DFT results

CaZn2Ge2 (space group C2/m) by r2SCAN → Re εr at 633 nm wavelength 9.6, imaginary part of the dielectric function at 633 nm 30
hafnium digermanide (HfGe2) (space group P6222, #180) by r2SCAN → Re εr at 633 nm wavelength 1.6, imaginary part of the dielectric function at 633 nm 32
IrCu5Ga2 (space group Pbam, #55) by r2SCAN → Re εr at 633 nm wavelength -8.4, imaginary part of the dielectric function at 633 nm 19
SrCa3Ni (space group Pm-3m, #221) by r2SCAN → Re εr at 633 nm wavelength -6.7, imaginary part of the dielectric function at 633 nm 9.0